Simulation summary

Formula & Symmetry & System & Functional & Remark & Result \\
\hline
diamond cubic Si & Fd-3m & Bi on Si's site next to Bi on Si's site & HSE06 & shallow levels aren't counted & most positive stable charge state 2 e; min. stable charge state 0 e \\
In$_3$Te$_4$(10$\bar{1}$4) & #166 & outermost layer Te, subsurface In & r2SCAN+rVV10 & - & work function φ 4.84 eV \\
ZnBe$_3$Se$_4$ & #215 & Zn-on-Se antisite ($\mathrm{Zn_{Se}}$) & HSE06 & - & (-2/-1) thermodynamic transition level above the valence band edge 3.50 eV; (-2/-1) thermodynamic transition level below the conduction band edge 0.06 eV \\
Ru2CrGe & Fm-3m & (100) surface, ending in CrGe over 2 Ru and, on the other side, ending in 2 Ru over CrGe & r²SCAN & - & average surface energy 2.82 J/m^2; mean surface stress (f$_{xx}$ + f$_{yy}$)/2 (tension positive) 2.2 N/m \\
Sr$_2$Rh$_4$GaSb$_3$(101) & #115 & outermost layer 2 Sr, subsurface RhSb and, on the other side, outermost layer RhGa, subsurface RhSb & r²SCAN & - & average surface energy 1.01 J/m^2; mean surface stress (f$_{xx}$ + f$_{yy}$)/2 (tension positive) 0.9 N/m \\
MnInF$_3$(010) & #2 & outermost layer F, subsurface In, from the bulk band edges & r2SCAN+U+rVV10 & - & ionisation energy 4.56 eV \\
Sr$_3$AlP$_3$ & #64 & interstitial H atom ($\mathrm{H_{i}}$) & r2SCAN+rVV10 with HSE06 band edges & - & (-1/+1) thermodynamic transition level above the valence band edge 1.37 eV; (-1/+1) thermodynamic transition level below the conduction band edge 0.42 eV \\
AgHg$_2$InSe$_4$(110) & #121 & outermost layer AgInSe$_2$, subsurface Hg$_2$Se$_2$ and, on the other side, outermost layer Hg$_2$Se$_2$, subsurface AgInSe$_2$ & r2SCAN+rVV10 & - & average surface energy 0.39 J/m^2; mean surface stress (f$_{xx}$ + f$_{yy}$)/2 (tension positive) 0.4 N/m \\